orthorhombic gallium(III) selenide in #62 | rev-vdW-DF2 | median energy of the optical transitions 4.464 eV
orthorhombic Zn2Hg2SSe2Te in #38, on the lattice of Zn2Cd2SSe2Te | r2SCAN | median energy of the optical transitions 4.062 eV
orthorhombic B4BiAsSb2 in #38, -1.6% biaxial strain in the (001) plane | G0W0+BSE | median energy of the optical transitions 4.747 eV
monoclinic LuScC3N6 in #8 | TASK | median energy of the optical transitions 7.777 eV
hexagonal LiICl2 in #194 | WC | median energy of the optical transitions 5.843 eV
Tl2SnSeTe in P21/m, on the lattice of K2SnSeTe | mTASK | median energy of the optical transitions 4.126 eV
tetragonal germanium monosulfide in #129 | TASK | median energy of the optical transitions 2.780 eV
antifluorite Mg2Ge in Fm-3m | r2SCAN | median energy of the optical transitions 3.246 eV